Simulation summary

BaAu2Ga2 (space group I4/mmm, No. 139) / DFT (PBEsol) (remark: without LO-TO splitting) / highest phonon wavenumber at q = 0 (without LO–TO splitting) 166 cm⁻¹
Hg5S2Se3 (space group R3m) / Stillinger-Weber (force field) (remark: without LO-TO splitting) / highest phonon wavenumber at q = 0 (without LO–TO splitting) 339 cm⁻¹